Q: What does r2SCAN+rVV10 give for C12H13ClO in Cc?
A: The conduction-band effective mass at 3° from the c axis is 3.5 m₀, the electron effective mass at 3° from the normal to the bc plane is 9.3 m₀ and the electron effective mass along [010] is 9.5 m₀.

Q: What does r2SCAN+U give for CaNi2(P2O7)2 in P1?
A: The effective mass of electrons at an angle of 5° to [11−1] is 12 m₀.

Q: What does r²SCAN give for K2CN2 in C2/m?
A: The electron effective mass at 35° from the normal to the ab plane is 0.61 m₀, the electron effective mass along [010] is 0.76 m₀ and the electron effective mass me* at 35° from a is 0.79 m₀.

Task: estimate the r²SCAN result for CuSbAsO6 in C2/c.
Answer: me*[100] 3.2 m₀, electron effective mass along [010] 4.3 m₀ and electron mass parallel to the c-axis 15 m₀

Task: estimate the r2SCAN+rVV10 result for C7H8ClN3O4 in Cc.
Answer: electron effective mass me* at 4° from a 2.0 m₀ and electron effective mass at 4° from the normal to the ab plane 7.6 m₀

Q: What does r2SCAN+U give for CrWO4 in P2_1/c?
A: The conduction-band effective mass at 2° from the c axis is 0.41 m₀, the electron effective mass along [010] is 0.83 m₀ and the electron effective mass at 2° from the normal to the bc plane is 2.1 m₀.

Task: estimate the r2SCAN+rVV10 result for Si3H in R-3m.
Answer: conduction-band effective mass parallel to the ab plane 0.21 m₀ and electron mass parallel to the c-axis 18 m₀

Task: estimate the r2SCAN+rVV10 result for Tl3Mg2UTe6 in C2/m.
Answer: electron effective mass me* at 5° from a 1.9 m₀, electron effective mass along [010] 2.1 m₀ and electron effective mass at 5° from the normal to the ab plane 6.5 m₀

Q: What does r²SCAN give for SrCaZnP2 in Cmc2_1?
A: The electron mass parallel to the c-axis is 0.37 m₀, the me*[100] is 0.42 m₀ and the electron effective mass along [010] is 5.8 m₀.

Q: What does r²SCAN give for Cs4La3PuO8 in R-3m?
A: The conduction-band effective mass parallel to the ab plane is 0.49 m₀ and the electron mass parallel to the c-axis is 0.75 m₀.

Task: estimate the r2SCAN+U result for BaW2O6 in C2/m.
Answer: effective electron mass along a* 2.5 m₀, electron effective mass along [010] 10 m₀ and electron mass parallel to the c-axis 20 m₀

Task: estimate the r2SCAN+rVV10 result for K4SnSiS6 in P1.
Answer: conduction-band effective mass at 10° from the c axis 0.85 m₀, electron effective mass at 5° from the normal to the bc plane 1.7 m₀ and electron effective mass at 7° from the b axis 2.2 m₀

Q: What does r2SCAN+rVV10 give for C4H12Cl2PdS2 in P2_1/c?
A: The electron effective mass at 10° from the normal to the bc plane is 0.88 m₀, the conduction-band effective mass at 10° from the c axis is 4.6 m₀ and the electron effective mass along [010] is 11 m₀.

Task: estimate the r2SCAN+U result for Mn3Fe2Ti(PO4)6 in P1.
Answer: effective mass of electrons at an angle of 4° to [1−10] 0.88 m₀, effective mass of electrons at an angle of 6° to [110] 0.95 m₀ and electron effective mass at 2° from the normal to the ab plane 30 m₀

Task: estimate the r²SCAN result for Sr6Ga2RuO12 in C2/m.
Answer: electron effective mass me* at 8° from a 3.6 m₀, electron effective mass along [010] 10 m₀ and electron effective mass at 8° from the normal to the ab plane 16 m₀

Q: What does r²SCAN give for Sr2GdSbO6 in P21/c?
A: The electron effective mass along [010] is 0.45 m₀, the electron effective mass me* at 2° from a is 0.47 m₀ and the electron effective mass at 2° from the normal to the ab plane is 0.54 m₀.

Task: estimate the r²SCAN result for Rb2KIrF6 in C2/m.
Answer: electron effective mass along [010] 3.2 m₀, conduction-band effective mass at 4° from the c axis 3.2 m₀ and electron effective mass at 4° from the normal to the bc plane 4.7 m₀

Task: estimate the r2SCAN+rVV10 result for Cs3K2AuBi2 in R-3m.
Answer: conduction-band effective mass parallel to the ab plane 0.23 m₀ and electron mass parallel to the c-axis 0.15 m₀

Task: estimate the r2SCAN+rVV10 result for As2O3 in P42/n.
Answer: conduction-band effective mass parallel to the ab plane 0.91 m₀ and electron mass parallel to the c-axis 1.5 m₀

Q: What does r²SCAN give for TlCuTcF6 in P312?
A: The conduction-band effective mass parallel to the ab plane is 14 m₀.

Task: estimate the r²SCAN result for TiSb(PO4)3 in R3c.
Answer: conduction-band effective mass parallel to the ab plane 3.0 m₀ and electron mass parallel to the c-axis 2.8 m₀

Q: What does r2SCAN+rVV10 give for RhSeBr in C2/m?
A: The conduction-band effective mass at 5° from the c axis is 0.27 m₀, the electron effective mass along [010] is 0.68 m₀ and the electron effective mass at 5° from the normal to the bc plane is 1.2 m₀.

Q: What does r2SCAN+U+rVV10 give for CrV16O41 in Pmm2?
A: The electron effective mass along [010] is 2.8 m₀ and the electron mass parallel to the c-axis is 8.9 m₀.

Q: What does r2SCAN+U give for BaTb2NiO5 in Immm?
A: The electron mass parallel to the c-axis is 0.56 m₀, the electron effective mass along [010] is 0.95 m₀ and the me*[100] is 1.0 m₀.